First-principles data

Task: estimate the ωB97M-V/SMD//B3LYP-D4 with no outer waters result for [Ru(C₅H₈NO₂)(H₂O)₄]2+ (solvent: water) (octahedral, doublet, ligand bound by 1 amine N and 1 carboxyl O; ligand, in any protonation state: L-prolinate).
Answer: WBI(Ru–O_carboxyl) 0.57, Ru–ligand Wiberg bond order (amine N donor) 0.49, lowest Ru–OH2 Wiberg bond index 0.26 and max. WBI(Ru–OH2) 0.38

Q: What does r2SCAN+rVV10//rev-vdW-DF2 give for the reaction cyclo[C(CCH3)CHCH(O)CHCH]* + O* → cyclo[C(CCH2)CHCH(O)CHCH]* + OH* on Ru(10-11) (remark: not checked against measurements)?
A: The energy change of the surface reaction, each species adsorbed on its own is 0.14 eV.

Task: estimate the transition-state theory on optB88-vdW//r2SCAN+rVV10 result for the reaction [C5H14NSi]* + Mo(MeCp)(CO)2(NO) → MeCp* + [C5H14NSi]Mo(CO)2(NO)* (Mo(MeCp)(CO)2(NO) = dicarbonyl(methylcyclopentadienyl)(nitrosyl)molybdenum) at a full inhibitor layer of (dimethylamino)trimethylsilane (bound by SiMe3(NMe2) → SiC5H14N* + ½ H2; 2.0 per nm²) on clean (110) surface of tungsten (at a gas pressure of 10 Pa, in a 1.48 nm² simulation cell) (remark: not checked against measurements; from a constrained structure, not a true saddle; with estimated vibrations).
Answer: common logarithm of the forward reaction rate coefficient (per second, from the adsorbed state) at 250 °C -24.5

Q: What does r²SCAN give for amorphous Cu₅₀Ta₅₀ with one Ta atom replaced by Sn (averaged over the different sites) (remark: this method missed its lab check; a learned potential made the glass; only 2 sites gave a value; sites were chosen for an easy hop of the host's atom)?
A: The ΔQ relative to Ta self-diffusion (ΔE_m − E_b, vacancy mechanism, E_b > 0 for attraction) is -0.50 eV.

Q: What does PBEsol on r2SCAN geometries give for Ru interstitial in a-Ga₂O₃ (charge +1, Fermi level at the gap centre, ⟨lowest-energy site⟩ averaged over the simulation cells) (remark: not checked against measurements; a learned potential made the glass; an electronic state is unsure)?
A: The insertion energy relative to bulk Ru is 1.85 eV and the solution energy (atomic Ru reference) is -5.92 eV.

Task: estimate the r2SCAN+rVV10 result for the reaction SiCl2(g) → SiCl2* (addition to dangling bonds; the Si atom bridges the two sites) at an atom of a step's edge and a top atom bonded to it (bare C and bare Si) on 4H-SiC(0001) with single-bilayer steps and hydrogen passivation everywhere but the reaction site (periodic surface cell, 2.62 nm²) (remark: not checked against measurements).
Answer: reaction energy from separated reactants to product -2.33 eV

Task: estimate the harmonic transition-state theory on optB88-vdW//rev-vdW-DF2 result for the reaction Ir(CH2CHCH2)3* + O* → Ir(CH2CHCH2)2(CH2CCH2)* + OH* on Ir(111) (remark: the same calculation in rev-vdW-DF2 missed its lab check on barriers; a lower path, on which other bonds change too, may exist).
Answer: log10 k_fwd (s⁻¹ per site, unit coverages) at 200 °C 2.1, log10 k_fwd (s⁻¹ per site, unit coverages) at 300 °C 4.1, log10 k_fwd (s⁻¹ per site, unit coverages) at 400 °C 5.4 and 300 °C reverse rate constant per site at unit coverages, log10(k/s⁻¹) -16.8

Q: What does LC-ωPBE-D3(BJ)/SMD//B3LYP-D4 give for the aqueous cleavage of the Si-N bond of Si(OH)3-NHSiF3 (a cluster model of silicon nitride) by HF with H3O⁺ (3 further explicit waters, etchant at 1 mol/L, its parts already together, associative path) (remark: this method missed its lab check)?
A: The ΔG_RC relative to isolated reactants (T = 25 °C) is 28.5 kJ/mol, the Gibbs free energy of the first transition state (Si-F bond formation and H transfer) relative to the separated reactants at 25 °C is 57.6 kJ/mol, the Gibbs free energy at 25 °C of adduct intermediate Int1 referenced to the infinitely separated reactants is 36.2 kJ/mol, the relative free energy at 25 °C of the adduct formed as the second intermediate, with the sum of the isolated reactants set to zero is 10.4 kJ/mol, the ΔG‡ for H transfer via TS3 measured from the separated reactants at 25 °C is 40.7 kJ/mol and the Gibbs free energy of the third intermediate (adduct) relative to the separated reactants at 25 °C is 19.8 kJ/mol.

Q: What does r2SCAN-D4//ωB97X-D3(BJ) give for the gas-phase dissociative ionization e⁻ + GaMe2(SiMe3) → GaMe2 + SiMe3⁺ + 2 e⁻ (remark: not checked against measurements)?
A: The thermochemical threshold at 0 K is 9.04 eV.

Task: estimate the HSE06 on r2SCAN geometries result for an O atom (bonded to 2 In and 2 Ga; 3.67 Å from the defect) at interstitial H (charge -1; as a hydroxyl; nearest metals In at 2.6 Å, In at 2.7 Å, Ga at 2.9 Å, Ga at 3.0 Å and Ga at 3.2 Å) in amorphous oxide of In and Ga in the atomic ratio 1:2 (remark: such values missed their lab check; a learned potential made the glass; metals trap two of the electrons, and in HSE06 such forms are almost never as stable as charge +1; includes a lasting rearrangement of the glass).
Answer: ¹⁷O NMR quadrupolar coupling parameter C_Q -1.55 MHz

Q: What does r²SCAN give for a Ga atom (bonded to 4 O; 3.27 Å from the defect) at an O vacancy holding one H (charge +1; as H on metal; the missing O was bonded to 1 In, 2 Ga and 1 Zn; nearest metals Ga at 1.7 Å, In at 2.5 Å, Ga at 2.6 Å, Zn at 2.7 Å and Ga at 3.4 Å) in a-InGaZnO₄ at a low density of 5.53 g/cm³ (remark: such values missed their lab check; a learned potential made the glass)?
A: The ⁷¹Ga quadrupolar coupling constant C_Q is -16.3 MHz and the EFG tensor asymmetry is 0.65.

Task: estimate the r²SCAN result for an O atom (bonded to 3 In; 2.68 Å from the defect) at an O vacancy holding two H (charge 0; as two H on metals; the missing O was bonded to 4 In; nearest metals In at 2.1 Å, In at 2.2 Å, In at 2.3 Å, In at 2.3 Å and In at 3.4 Å) in amorphous In-Ga-Zn oxide (In:Ga:Zn = 10:1:1) (remark: not checked against measurements; a learned potential made the glass; with the core hole its sign may differ).
Answer: O 1s binding energy shift without final-state effects, relative to the O average in the defect-free film -0.71 eV and initial-state O 1s core-level shift (CLS) from the same atom's binding energy in the pristine structure 0.01 eV

Q: What does r2SCAN + spin-orbit coupling + Boltzmann transport give for CaCu5-type SrCu₅ (remark: the same calculation in r2SCAN missed its lab check)?
A: The ρ_ph along the a axis at 295 K is 13.7 micro-ohm cm, the electrical resistivity due to phonon scattering at 295 K, current along c is 6.92 micro-ohm cm and the orientationally averaged phonon-limited resistivity at 295 K is 10.3 micro-ohm cm.

Q: What does LAK give for oxygen vacancy in Ru(0001)/amorphous Al₂O₃/Ru(0001) capacitor stack (in the a-Al₂O₃ dielectric, 5.4 Å from the terminating plane of the electrode at interface 1, first shell of 3 Al, density per area 10.5×10¹³ cm⁻²) (remark: one site in one model; only metastable here; another charge is nearly as low)?
A: The q at E_F of the electrode is 0.00 e and the ΔN_Bader of the electrode due to the defect (positive for electrons gained) is 0.01.

Q: What does CCSD(T)//ωB97X-D3(BJ) give for gaseous Nb(SH)3 (name: tris(sulfanyl)niobium) (remark: not checked against measurements)?
A: The VDE (rearranged anion) is 2.39 eV.

Q: What does transition-state theory on rev-vdW-DF2//r2SCAN+rVV10 give for the reaction imidazole → N2C3H3* + H* (by N-H scission, with the H going to the surface's N) on bare TiN(100) slab (at a gas pressure of 10 Pa, in a 1.16 nm² simulation cell) (remark: this method missed its lab check on sticking probabilities; its electronic state is in doubt; with estimated vibrations)?
A: The common logarithm of the forward reaction rate coefficient (per second, from the adsorbed state) at 250 °C is 5.2.

Task: estimate the r2SCAN+rVV10//rev-vdW-DF2 result for the reaction cyclo[CH2CH2CHCHCH]* → CpH* + H* on Si-terminated C54-TiSi2(111) (remark: not checked against measurements).
Answer: energy change of the surface reaction, each species adsorbed on its own 0.28 eV

Q: What does transition-state theory on r2SCAN+rVV10 give for the reaction O-[C4H12NSi]* + TiCl4 → O-TiCl3* + [C4H12NSi]Cl* at a full inhibitor layer of bis(dimethylamino)dimethylsilane (bound by SiMe2(NMe2)2 + H* → SiC4H12N* + C2H7N; 2.0 per nm²) on amorphous TiO₂ with 4.1 OH/nm² (at a gas pressure of 10 Pa, in a 1.46 nm² simulation cell) (remark: not checked against measurements; one patch of a glass that a learned potential made; with estimated vibrations)?
A: The log10 of the prefactor of the reaction from the adsorbed state in s⁻¹ at 250 °C is 11.7 and the common logarithm of the forward reaction rate coefficient (per second, from the adsorbed state) at 250 °C is 3.7.

Q: What does PBEsol (partly with r2SCAN force constants) + T-matrix and Boltzmann transport give for a substitutional cadmium impurity at the gallium site in hexagonal GaN (-1 charge state, 1 × 10²⁰ defects per cm³, excluding phonon scattering by free carriers) (remark: the same calculation in r2SCAN missed its lab check on dopants that give free carriers)?
A: The mean inverse phonon lifetime at 1 THz from the defect mass difference alone is 0.019 ns⁻¹, the mean inverse phonon lifetime at 1.5 THz from the defect mass difference alone is 0.11 ns⁻¹, the mean inverse phonon lifetime at 2 THz from the defect mass difference alone is 0.41 ns⁻¹, the mean inverse phonon lifetime at 3 THz from the defect mass difference alone is 3.9 ns⁻¹, the mean inverse phonon lifetime at 4 THz from the defect mass difference alone is 31 ns⁻¹ and the mean inverse phonon lifetime at 6 THz from the defect mass difference alone is 17 ns⁻¹.

Q: What does ωB97M-V//ωB97X-D3(BJ) give for the dissociative (e,2e) ionization of gas-phase Co(SiH₃)(CO) to SiH₃⁺ and neutral Co(CO) (remark: not checked against measurements; spin-contaminated)?
A: The thermochemical threshold at 0 K is 10.78 eV.

Q: What does r2SCAN+rVV10 give for the reaction Al* + 3 F* + 3 HCl(g) → Al vacancy + AlCl3(g) + 3 HF(g) at a top Al atom (originally bonded to 4 F and 2 O) on amorphous form of AlOF (rebuilt surface, 1.39 nm² simulation cell) (remark: this method missed its lab check on which materials etch; one site of one small amorphous model)?
A: The overall reaction energy per removed atom is 6.26 eV.

Q: What does r2SCAN+rVV10 give for a shorted capacitor of wurtzite AlN (0001) between O-ended IrO2(101) electrodes (8 cation planes thick, rutile IrO2 strained to fit the film, single domain, polarized from bottom to top, with one N moved from the film's outermost layer into the electrode at the top interface, one per 50 Å², neutral cell, planes counted from the interface that the polarization points away from) (remark: not checked against measurements; an electrode reconstructed; the vacancy moved or changed its form; the defect is spread over several sites)?
A: The cation–anion polar displacement along the film normal in cation plane 1 is 0.98 Å, the cation–anion polar displacement along the film normal in cation plane 2 is 0.57 Å, the cation–anion polar displacement along the film normal in cation plane 3 is 0.57 Å, the cation–anion polar displacement along the film normal in cation plane 4 is 0.57 Å, the cation–anion polar displacement along the film normal in cation plane 5 is 0.57 Å and the cation–anion polar displacement along the film normal in cation plane 6 is 0.57 Å.

Q: What does DFT-LDA give for polar orthorhombic HfO₂ (space group Pca2₁) ((101)-oriented film, ε = +2% (biaxial), monodomain, x1 along the long cell axis, x3 along P referenced to fluorite) (remark: not checked against measurements)?
A: The piezoelectric stress constant e33 is -1.41 C m⁻², the piezoelectric stress constant e31 is -1.74 C m⁻², the piezoelectric stress constant e32 is -1.32 C m⁻², the piezoelectric stress constant e15 is -0.23 C m⁻² and the piezoelectric stress constant e24 is 0.77 C m⁻².

Task: estimate the GGA-PBEsol result for a substitutional indium dopant in Al (No. 225) (remark: this method missed its lab check).
Answer: relaxation volume 9.4 Å3, strain derivative of the formation energy under tensile biaxial strain in the (111) plane -54 meV/% and strain coefficient of the formation energy for uniaxial stress along [100], tension positive -14 meV/%

Q: What does HSE06 ΔSCF on r2SCAN+rVV10 geometries give for a Ru atom (in a molecule with no bond to the surface; bonded to 8 C) of intact adsorbed RuCpEt(CO)2 on amorphous SiO₂ with 4.1 OH groups/nm² (coverage = 0.69/nm2) (remark: its lab check passed, but had no case like this; one small patch, and a learned potential made the glass; the surface is metastable, as it has a lower form; its calibration, in a metal, may not carry over; less sure for a transition metal in a compound)?
A: The Ru 3d5/2 XPS binding energy referred to the vacuum level of the surface before adsorption and calibrated to a single measured peak is 286.78 eV.

Task: estimate the r2SCAN with semicore states result for a Ga atom (bonded to 5 O at 1.84 to 2.13 Å) in amorphous oxide of In and Ga in the atomic ratio 3:1 (pristine, quenched model 2) (remark: such values missed their lab check; a learned potential made the glass).
Answer: ⁷¹Ga quadrupolar coupling constant C_Q -15.6 MHz

Task: estimate the r²SCAN result for an unsupported (112̄0) film with a thickness of 0.44 nm, made of WC (No. 187) (3 monolayers, 300 K, transport along [11̄00]) (remark: not checked against measurements; magnetic here, unlike the bulk, perhaps spuriously; functionals differ widely on its moments; another spin state competes).
Answer: Sharvin conductance per unit width with E_F shifted by -0.2 eV 3.83 G₀/nm, Sharvin conductance per unit width with E_F shifted by -0.1 eV 4.04 G₀/nm, Sharvin conductance per unit width with E_F shifted by +0.1 eV 3.81 G₀/nm and Sharvin conductance per unit width with E_F shifted by +0.2 eV 3.06 G₀/nm

Task: estimate the r2SCAN+rVV10 result for Ce-substituted HfO₂ with the tetragonal P42/nmc structure and an Ce cation fraction of 6.25% (epitaxially strained to the (001) plane of the polar phase at +2% biaxial strain, in its own lowest-energy orientation, single Hf₃₀Ce₂O₆₄ SQS) (remark: not checked against measurements; the tetragonal cell is distorted, and is tetragonal only on average).
Answer: shortest axis of the pseudocubic unit cell 5.126 Å, length of the middle pseudocubic axis 5.147 Å and largest pseudocubic lattice parameter 5.357 Å

Q: What does HISS give for interstitial carbon near the 4H-SiC(112̄0)/SiO₂ interface (0.9 Å into the amorphous SiO2 from interface 1, bonded to 1 C + 1 O at charge +2, bonded to 1 O at charge -2) (remark: one site in one model; a metastable level in HSE06; includes a wider rearrangement of the stack; the defect moves or rebonds away from this site; not converged with the cell's size; its depth differs with its charge; the same calculation in HSE06 missed its lab check)?
A: The trap energy E_T − E_V for the -1/-2 transition, with E_V of 4H-SiC is 3.03 eV.

Q: What does PBE0-D3(BJ)//ωB97X-D3(BJ) give for electron-impact dissociative attachment of ZrCl₃(NH₂) gas forming ZrCl₂(NH₂) and Cl⁻ (remark: not checked against measurements)?
A: The thermochemical threshold at 0 K is 1.40 eV.

Q: What does B2GP-PLYP-D3(BJ)//ωB97X-D3(BJ) give for the splitting of a free AlOCl₂ molecule into neutral AlOCl and Cl fragments (remark: not checked against measurements)?
A: The bond dissociation energy at 0 K is 3.11 eV.

Q: What does DFT-LDA give for polar orthorhombic (Pca21) ZrO2 (clamped to the polar phase's (111) plane at +1% biaxial strain, in its own lowest orientation) (remark: not checked against measurements)?
A: The shortest axis of the pseudocubic unit cell is 5.035 Å, the length of the middle pseudocubic axis is 5.046 Å and the largest pseudocubic lattice parameter is 5.237 Å.